Simulation summary

[r²SCAN] Mo2Mn3Ge3 [P63/mcm]: energetic preference for ferromagnetism over the lowest-lying alternative ordering = 21 meV per magnetic atom
[r²SCAN+U] Zn4CuO5 [I-4] (remark: the magnetic order is undecided): energetic preference for ferromagnetism over the lowest-lying alternative ordering = 0.0 meV per magnetic atom
[r²SCAN] Nb9Bi2O7 [I4mm] (remark: the magnetic order is undecided): energetic preference for ferromagnetism over the lowest-lying alternative ordering = 1 meV per magnetic atom
[r²SCAN+U] PtMn2O6 [Pnnm]: energetic preference for ferromagnetism over the lowest-lying alternative ordering = -25 meV per magnetic atom
[HSE06] CrGa5Mn4Ag5Te15 [Cm] (remark: the magnetic order is undecided): energetic preference for ferromagnetism over the lowest-lying alternative ordering = -22 meV per magnetic atom
[r²SCAN+U] Ag2Ni3Mn3FePd(PO4)6 [C2]: energetic preference for ferromagnetism over the lowest-lying alternative ordering = -7 meV per magnetic atom
[r²SCAN] PdMnMg [P4/nmm]: energetic preference for ferromagnetism over the lowest-lying alternative ordering = -197 meV per magnetic atom
[r²SCAN+U] vanadium(IV) oxide [Pbca]: energetic preference for ferromagnetism over the lowest-lying alternative ordering = 16 meV per magnetic atom